| crystal | case | theory | remark | result |
|---|---|---|---|---|
| freestanding ZrO2 membrane with (010) faces and 6 cation layers, derived from the polar oIII polymorph (Pca2_1) | biaxially strained by -3%, bare surfaces, polar axis [001] | HSE06 on r²SCAN+rVV10 geometries | this method missed its lab check; the k-mesh can miss a band edge | bulk-based ionization potential (IP) of the surface with higher E_vac 8.75 eV; IP (bulk VBM, lower-vacuum-level side) 8.71 eV |
| freestanding HfO2 membrane with (001) faces and 6 cation layers, derived from the polar oIII polymorph (Pca2_1) | polar axis [001], 1×2 slab with 2 OH⁻ added to the positively poled face and 2 H⁺ to the negatively poled face, 2 Hf replaced by In and 1 O removed per 52 Å² cell, In in the outermost cation layer of the negatively poled face | r²SCAN+rVV10 | not checked against measurements; sensitive to the arrangement of H; the k-mesh can miss a band edge | IE (positive polar face) 6.69 eV; IP on the negative side of the polarization 5.69 eV; Eea (positively polarised face) 3.70 eV; electron affinity of the negative polar surface 2.70 eV; calculated band-gap energy (counting any surface states) 2.99 eV |
| a free-standing (111) film of 5 cation layers cut from polar orthorhombic (Pca21) HfO2 | polar axis c, in-plane lattice relaxed, with areas as cut, bare | r²SCAN+rVV10 | not checked against measurements; the k-mesh can miss a band edge | IE (positive polar face) 4.97 eV; IP on the negative side of the polarization 7.37 eV; Eea (positively polarised face) 2.13 eV; electron affinity of the negative polar surface 4.52 eV; calculated band-gap energy (counting any surface states) 2.85 eV |
| T-phase (P42/nmc) HfO2 (101) film with 6 layers of metal ions and vacuum on both sides | indexed on a 3.6 × 3.6 × 5.2 Å cell, bare, doped with 1 Zr for Hf per 45 Å² cell, dopants in the outermost cation layer | one-shot HSE06 on r²SCAN+rVV10 orbitals and geometries | not checked against measurements; the doped film is only metastable; the k-mesh can miss a band edge | depth of the valence band maximum below the vacuum level of the face near the dopants 7.88 eV; ionization energy (IE) on the side opposite the dopants 7.91 eV; electron affinity Eea of the film face nearer the dopant atoms 2.10 eV; electron affinity of the far surface 2.13 eV; calculated band-gap energy (counting any surface states) 5.78 eV |
| free-standing wz-ZnO(10-10) (bulk space group P6_3mc, thickness of 4 cation layers) | before adsorption | one-shot HSE06 on r²SCAN+rVV10 orbitals and geometries | not checked against measurements; the k-mesh can miss a band edge | energy from the valence band maximum to the vacuum level (average of both surfaces) 7.00 eV; electron affinity referenced to the mean vacuum level of the two surfaces 4.42 eV; calculated band-gap energy (counting any surface states) 2.57 eV |
| a free-standing (001) film of 6 cation layers cut from polar orthorhombic (Pca21) HfO2 | polar axis c, 1×2 cell, with 2 × (OH⁻ added on the positive face and H⁺ added on the negative face), doped with 2 Sm for Hf and 1 O vacancy per 52 Å² cell, dopants in the outermost cation layer at the polarization's positive face | r²SCAN+rVV10 | not checked against measurements; includes a lasting rearrangement of the host; sensitive to the arrangement of H; the k-mesh can miss a band edge; 4f levels left out | IE (positive polar face) 6.22 eV; IP on the negative side of the polarization 5.45 eV; Eea (positively polarised face) 2.42 eV; electron affinity of the negative polar surface 1.65 eV; calculated band-gap energy (counting any surface states) 3.80 eV |
| C2/m β-Ga2O3 as a free-standing (100) film of 6 cation layers | bare surfaces, 2 × 1 lateral supercell, indices for lattice parameters 12.2, 3.0 and 5.8 Å | r²SCAN+rVV10 | the same calculation in HSE06 missed its lab check; the k-mesh can miss a band edge | E_vac − E_VBM(bulk) averaged over both surfaces 7.33 eV |
| unsupported ultrathin film of rutile-phase TiO2 (P42/mnm) consisting of 3 cation planes parallel to (100) | before adsorption | r²SCAN+rVV10 | the same calculation in HSE06 missed its lab check; the k-mesh can miss a band edge | E_vac − E_VBM(bulk) averaged over both surfaces 7.79 eV |